{"formula": "monoclinic Mg₂ScWO₆", "sg": "C2/m", "xc": "SevenNet-0 (machine-learned potential)", "mean atomic volume [Å³/atom]": 11.5}
{"formula": "orthorhombic MnCoPtNi", "sg": "Pmmm", "xc": "AM05", "mean atomic volume [Å³/atom]": 11.8}
{"formula": "monoclinic CoCu₂Sn₄", "sg": "C2/m", "xc": "PBEsol", "mean atomic volume [Å³/atom]": 18.3}
{"formula": "monoclinic Pt₈SbP₂", "sg": "C2/m", "xc": "r2SCAN", "electronic DOS in a window of about ±0.4 eV centered on the Fermi energy [states/eV per atom]": 0.391}
{"formula": "trigonal Zr₃S₄Te₂", "sg": "P3m1", "xc": "LDA", "electronic DOS in a window of about ±0.2 eV centered on the Fermi energy [states/eV per atom]": 0.273}
{"formula": "V2Cu", "sg": "Fmmm", "case": "+2.4% biaxial strain in the (001) plane", "xc": "WC", "remark": "doubtful: the k-mesh, or the interpolation on it, may be too coarse", "electronic DOS in a window of about ±0.2 eV centered on the Fermi energy [states/eV per atom]": 0.886}
{"formula": "monoclinic Zr₄Pt₄SnGeSi₂", "sg": "Pm", "case": "+2.4% strain applied along the [001] axis", "xc": "HSE06", "mean atomic volume [Å³/atom]": 19.8}
{"formula": "orthorhombic NaCuSe", "sg": "Cmme", "case": "+2% biaxial strain parallel to (001), zero out-of-plane strain", "xc": "PBEsol", "average nearest-neighbour interatomic distance [Å]": 2.501, "minimum first-shell distance around Cu [Å]": 2.259, "longest Cu–X distance (X = first-shell neighbor) [Å]": 2.259}